Simulation summary

abstraction reaction Ti(CH3)Cl3 + SiH3 → Ti(CH3)Cl2 + SiH3Cl in the gas phase | CCSD(T)//ωB97X-D3(BJ) (remark: the same calculation in ωB97M-V missed its lab check on transition metals' reaction enthalpies) | enthalpy of reaction at 298 K: -40.2 kJ/mol
cubic Pt (Fm-3m), [010] step on the (100) surface, non-reconstructed (401) vicinal slab, 1 ML step height, 7.8 Å terrace width | r2SCAN+rVV10 on rescaled PBEsol geometries (remark: this method missed its lab check) | ledge formation energy per edge repeat unit: 236 meV | step energy per unit length: 59.9 meV/Å
amorphous In-Ga-Zn oxide (In:Ga:Zn = 2:1:3), Zn atom (bonded to 4 O at 1.90 to 2.03 Å), defect-free, quenched sample 5 | HSE06 on r2SCAN geometries (remark: such values missed their lab check; a learned potential made the glass) | ⁶⁷Zn NMR quadrupolar coupling parameter C_Q: 12.6 MHz
ZrSi2 (Cmcm), Pt on Si's site, the lowest of the inequivalent sites, rich limits set by the pure elements or spontaneous vacancies, ignoring other compounds | optB86b-vdW on r2SCAN geometries (remark: not checked against measurements) | heat of solution of bulk platinum at the Zr-rich limit: -1.91 eV | heat of solution of bulk platinum at the Si-rich limit: -0.91 eV
gas-phase protolysis Ti(CH3)2Cp2 + HI → Ti(CH3)2CpI + CpH | ωB97X-D3(BJ) | entropy of the singlet transition state for step 1 of 2 relative to the separated reactants at 298 K and 1 bar: -143.5 J/(mol K) | zero-point part of the activation enthalpy with respect to the separated reactants in step 1 of the 2-step singlet mechanism: 1.8 kJ/mol
(0001) face of beta-Si3N4 carrying 6.0 NH2 sites and 6.0 NH sites per nm², band of the C-C stretch of CH3 bonded to C (mixed with the rock of CH3 bonded to C; the 2nd highest in wavenumber of 3 such; 2 modes per cell) at the reacting site after the step N-H* + Mo(NtBu)2(NMe2)2 → N-Mo(NtBu)2(NMe2)* + HNMe2, in-plane cell area of 1.5 nm² | PBEsol (remark: the product may have lower forms) | average interatomic distance in the bonds that stretch: 1.533 Å
tetragonal SrTiO3(001) (TiO2 termination), clean at the outset, after O→Br exchange of 2.5 O per nm² with 2 Br per O removed, removal of one surface atom as TiBr4(g), surface area of 1.21 nm² per cell | r2SCAN+rVV10 (remark: not checked against measurements; a rebuilt layer, which a real surface needn't reach; an upper bound) | removal energy of the most easily removed site found, with surface species providing any ligands: 5.05 eV
N vacancy near the interface of SiO2 on Si3N4 (model 2), within a-Si3N4, 1.2 Å beyond interface 2, first shell of 3 Si | TASK (remark: one site in one model; a metastable level in HSE06; the same calculation in HSE06 missed its lab check) | trap energy E_T − E_V for the 0/-1 transition, with respect to the a-Si3N4 valence band: 1.04 eV